DFT results

- clean rhodium (111) surface, reaction MoO2Cl2 → MoO2Cl* + Cl* at a full inhibitor layer of (dimethylamino)trimethylsilane (bound by SiMe3(NMe2) → SiC5H14N* + ½ H2; 2.0 per nm²), less one molecule per cell,, 0.99 nm² supercell, gas pressure 10 Pa: transition-state theory on r2SCAN+rVV10 (remark: not checked against measurements; an upper limit; r2SCAN+rVV10's magnetism here may be an artefact; with estimated vibrations) log10 of the site-normalized net reaction rate in s⁻¹ at 250 °C, with competing channels neglected 4.2, log10 of the site-normalized net reaction rate in s⁻¹ at 400 °C, with competing channels neglected 4.2, log10 of the site-normalized net reaction rate in s⁻¹ at 550 °C, with competing channels neglected 4.1
- bare Cu(111) versus amorphous Si2N2O with 1.7 NH2, 3.4 OH and 3.4 NH per nm², initial uptake of tetrakis(tert-butoxo)hafnium with no inhibitor, precursor pressure at the surface 10 Pa: transition-state theory on optB88-vdW//r2SCAN+rVV10 (no better than guessing on published processes) (remark: r2SCAN+rVV10 missed its lab check on sticking probabilities; first steps on ideal surfaces, not a film's selectivity; one patch of a glass that a learned potential made; the limits are for a further step that takes 1 s or no time; the slab has a lower form; this approach missed its lab check on selectivity) lower bound on log10(r_uptake on Cu(111) / r_uptake on Si2N2O) at 250 °C -4.0, lower bound on log10(r_uptake on Cu(111) / r_uptake on Si2N2O) at 350 °C -6.3, log10(uptake rate on Cu(111) / uptake rate on Si2N2O) at 250 °C, upper limit -1.0, log10(uptake rate on Cu(111) / uptake rate on Si2N2O) at 350 °C, upper limit -1.9